First-principles data

| Formula | Space group | Functional | Remark | ScPt₂Ag–ScCo₂Ag mixing energy (P4/mmm endmembers as reference) [meV/atom] |
|---|---|---|---|---|
| orthorhombic Sc₂CoPt₃Ag₂ | Fmmm, #69 | DFT (PBEsol) | doubtful: the cell and its end members may not have kept one structure | 11.58 |
| Sc2Co3PtAg2 | Fmmm | DFT (r2SCAN) | doubtful: the cell and its end members may not have kept one structure | 13.44 |